When the neutral point defect Vac_W (site 4 of 4) in C1 N4 V1 W4 in #156 (simulation box of 40 atoms) is calculated with SG4, the density of states within about 0.4 eV of the Fermi energy is 0.346 states/eV per atom. We ran r²SCAN on Ca5 In1 in #123 and found that its density of states within about 0.4 eV of the Fermi energy is 0.876 states/eV per atom. We ran r²SCAN+SOC on the point defect Sb_Mo in ordered W0.5Mo0.5O2 in #12 (1-in-6 replacement) and found that its density of states within about 0.4 eV of the Fermi energy is 0.297 states/eV per atom. When Au1 Cu1 Sn2 in #2 is calculated with GGA-PBEsol, the density of states within about 0.4 eV of the Fermi energy is 0.342 states/eV per atom. We ran LDA on ordered Sn0.375Ge0.625 in #42 and found that its density of states within about 0.4 eV of the Fermi energy is 0.068 states/eV per atom. When the neutral point defect V_In (next to 12 Cu) in Cu5 In2 Ni1 in #123 (simulation box of 32 atoms) is calculated with r²SCAN, the density of states within about 0.4 eV of the Fermi energy is 0.384 states/eV per atom. When the neutral point defect He_i in CrB-type NiB (simulation box of 24 atoms) is calculated with r²SCAN, the density of states within about 0.4 eV of the Fermi energy is 0.288 states/eV per atom. We ran r²SCAN+rVV10 on Hf3Co2Ni4Si6 in C2/m and found that its density of states within about 0.4 eV of the Fermi energy is 0.395 states/eV per atom, its spin polarization near the Fermi level is -6.79 % and its maximum site-projected spin moment is 1.015 Bohr magnetons. When Co3 Si2 Zr1 in #191 is calculated with r²SCAN, the density of states within about 0.4 eV of the Fermi energy is 0.561 states/eV per atom. We ran r²SCAN on CrFeRh4Ga2 in P4/mmm and found that its density of states within about 0.4 eV of the Fermi energy is 0.452 states/eV per atom, its spin polarization near the Fermi level is 46.34 % and its maximum site-projected spin moment is 3.446 Bohr magnetons. When Zr substituting for W in VWCr2 in P4/mmm (1 in 8) is calculated with r²SCAN+SOC (remark: doubtful: the average over energy may be far from the value at the Fermi level itself, and can even change the other way), the density of states within about 0.4 eV of the Fermi energy is 0.694 states/eV per atom. We ran optB88-vdW on a neutral Al vacancy in LaAu4ZnAl2 in R-3m (32-atom cell) and found that its density of states within about 0.4 eV of the Fermi energy is 0.396 states/eV per atom.